Computed values

Compound  Symmetry  Case  Theory  Result
titanium tungsten carbide Ti2W2C3  C2/m  (001)-oriented surface, t_film = 10.3 Å  SOGGA  work function Φ 4.08 eV
intermetallic MgNbOsGa (110)  F-43m  t_film = 11.0 Å  HSE06  work function Φ 4.21 eV
tantalum niobium molybdenum selenide Ta2Nb2MoSe10  R3m  neutral V_Se center (site 8 of 10), 45-atom supercell  vdW-DF  density of states N(E) averaged over approximately E_F ± 0.4 eV 0.571 states/eV per atom
tantalum tungsten carbide Ta3WC3  R3m  (11-20)-oriented surface, t_film = 4.6 Å  vdW-DF-C09  density of states N(E) averaged over approximately E_F ± 0.2 eV 0.504 states/eV per atom